Computed values

Q: What does r2SCAN+rVV10 give for SiH3(NSi2H6) adsorbed on a full inhibitor layer of (dimethylamino)trimethylsilane (bound by SiMe3(NMe2) → SiC5H14N* + ½ H2; 2.0 per nm²), less one molecule per cell, on clean W(110) (in-plane cell area 1.48 nm²)?
A: The shortest distance from the molecule's Si to the surface's W is 2.51 Å, the height of the precursor's Si above the undisturbed layer's top heavy atom is -2.8 Å and the net Bader charge of the adsorbed molecule is -1.84 e.